transition-state theory on r2SCAN+rVV10 run on amorphous SiO2 surface with an OH density of 4.1 nm⁻², MoCl5 adsorbed on a full inhibitor layer of tris(dimethylamino)(methyl)silane (bound by SiMe(NMe2)3 + H* → SiC5H15N2* + C2H7N; 1.4 per nm²), less one molecule per cell,, 1.45 nm² cell, gas at 10 Pa (remark: not checked against measurements; one patch of a glass that a learned potential made; the slab has a lower form; with estimated vibrations) finished: base-10 logarithm of the equilibrium fractional coverage of the intact adsorbate at 400 °C, without reactions = -4.7